Simulation summary

r²SCAN+U run on bismuth nickelate (R3c) finished: E_f = -1.14 eV per atom
DFT-r2SCAN run on CaEr2O4 (Pnma) finished: average volume per atom = 13.4 Å³/atom
DFT-r2SCAN run on GaTi2V3 (P6_3/mmc) finished: average volume per atom = 14.8 Å³/atom
DFT-r2SCAN run on N4Ti2Zr (R-3m) finished: net magnetization = 0.00 μB/atom